Computed values

Formula  Symmetry  Functional  Remark  Net magnetic moment [μB/atom]
CuP2Sc  P4/nmm, #129  r2SCAN+rVV10  -  0.0
Au4Sr3  R-3, #148  PBEsol  -  0.0
KAg3Se2  C2/m  HSE06  -  0.0
O4PTb  Cmcm, #63  r2SCAN  4f moments left out  0.0
Ca6N2SeSi  R32, #155  HSE06  -  0.0
Cs3FH2  P4/mmm, #123  r2SCAN+rVV10  -  0.0
RhSc2Y  Pnma, #62  PBEsol  -  0.0
HfTiRe2  Fm-3m  PBE  -  0.0